| compound | symmetry | system | theory | magnetic moment [μB per atom] |
|---|---|---|---|---|
| MnCoFe2 | #123 | - | MS0 | 1.8 |
| Fe6AlSn | #123 | - | r²SCAN | 1.8 |
| Co2NiSn | #123 | in the unit cell of Pd2NiSn | optB86b-vdW | 0.6 |
| WMoCo8Al2 | #156 | - | PBEsol | 0.1 |